Calculated properties

[harmonic transition-state theory on rev-vdW-DF2] reaction Rh(acac)(cod)* → Rh(CH3C(O)CHC(CH2)O)(cod)* + H* on Rh(211) precovered with 11.2 H per nm², 1.78 nm² cell, acac: acetylacetonate, cod: 1,5-cyclooctadiene (remark: this method missed its lab check on clean surfaces' barriers; may be too fast, as any rise to the separated fragments isn't counted): log10(k1/s⁻¹), forward step, T = 200 °C = 7.2, log10(k1/s⁻¹), forward step, T = 300 °C = 8.2, log10(k1/s⁻¹), forward step, T = 400 °C = 8.9
[harmonic transition-state theory on r2SCAN+rVV10//rev-vdW-DF2] reaction Ru(dmpd)2* → Ru(CH₃C(CH)CHC(CH₂)CH₃)(dmpd)* + H* on Ru(0001) precovered with 7.5 CO per nm², 1.59 nm² cell, dmpd: 2,4-dimethylpentadienyl (remark: the same calculation in rev-vdW-DF2 missed its lab check on clean surfaces' barriers; may be too fast, as any rise to the separated fragments isn't counted): log10(k1/s⁻¹), forward step, T = 200 °C = 5.0, log10(k1/s⁻¹), forward step, T = 300 °C = 6.4, log10(k1/s⁻¹), forward step, T = 400 °C = 7.3
[harmonic transition-state theory on r2SCAN+rVV10//rev-vdW-DF2] Ir(cyclo-CCHCHCHCH)(CH₂CHCHCH₂)* → Ir(CH₂CHCHCH₂)* + cyclo-CCHCHCHCH* on Ir(211) (remark: the same calculation in rev-vdW-DF2 missed its lab check on barriers; an adsorbate's ring lies on the surface, and has nearly left its metal): log10(k1/s⁻¹), forward step, T = 200 °C = -3.3, log10(k1/s⁻¹), forward step, T = 300 °C = -0.4, log10(k1/s⁻¹), forward step, T = 400 °C = 1.7
[harmonic transition-state theory on RPBE//rev-vdW-DF2] reaction MoHCp(CO)3* + O* → MoH(CO)3* + cyclo[CH(O)CHCHCHCH]* on Mo(110) precovered with 11.4 O per nm², 1.75 nm² cell (remark: a bond is so stretched that an adsorbate may be little more than its pieces; it may split as it lands; the layer rearranges into a lower form than its reference; the layer has a lower arrangement that the search missed; the barrier may be far too high, as the path may not begin at the reactant's lowest pose; only an estimate, as no saddle converged; may be too fast, as any rise to the separated fragments isn't counted): 200 °C forward rate constant per site at unit coverages, log10(k/s⁻¹) = -22.6, 300 °C forward rate constant per site at unit coverages, log10(k/s⁻¹) = -16.0, 400 °C forward rate constant per site at unit coverages, log10(k/s⁻¹) = -11.4